Q: What does one-shot HSE06 on r2SCAN+rVV10 orbitals and geometries give for a freestanding (101)-oriented Hf₀.₅Zr₀.₅O₂ thin film 8 cation layers thick, cut from the ferroelectric orthorhombic Pca2_1 phase (polar axis c, Hf and Zr in alternate planes, 1×2 cell, with 1 × (F⁻ added on the positive face and O replaced by F on the negative face) per 74 Å² cell) (remark: not checked against measurements; includes the effect of the field from its faces' net charge)?
A: The area-normalized excess energy ΔE/2A (average of both faces, relative to the crystal and free HF and H₂O at 0 K) is 1.306 J m-2, the E_form referenced to monoclinic P21/c bulk and free molecular HF and H₂O at 0 K is 441.3 meV per cation and the E(modified film + released H₂O) − E(bare film + consumed HF), per pair of charges added to the faces is -4.563 eV.

Q: What does PBEsol on r2SCAN+rVV10 geometries give for a freestanding (111)-oriented ZrO₂ thin film 8 cation layers thick, cut from the ferroelectric orthorhombic Pca2_1 phase (polar axis c, with 4 H2O taken up on each face per 46 Å² cell) (remark: not checked against measurements; includes the effect of the field from its faces' net charge)?
A: The surface excess energy per unit area relative to the parent crystal and gaseous H₂O at 0 K, averaged over both sides is -0.193 J m-2 and the energy above the monoclinic bulk (space group P21/c), with H₂O referenced to the free molecule at 0 K is 17.8 meV per cation.

Q: What does LDA on r2SCAN+rVV10 geometries give for a freestanding (101)-oriented HfO₂ thin film 8 cation layers thick, cut from the ferroelectric orthorhombic Pca2_1 phase (polar axis c, 1×2 cell, with 3 × (OH⁻ added on the positive face and H⁺ added on the negative face) per 73 Å² cell) (remark: not checked against measurements; includes the effect of the field from its faces' net charge)?
A: The surface excess energy per unit area relative to the parent crystal and gaseous H₂O at 0 K, averaged over both sides is 1.242 J m-2, the energy above the monoclinic bulk (space group P21/c), with H₂O referenced to the free molecule at 0 K is 401.3 meV per cation and the energy of reaction of the pristine film with H₂O, per charge pair formed on its faces (negative if exothermic) is -2.920 eV.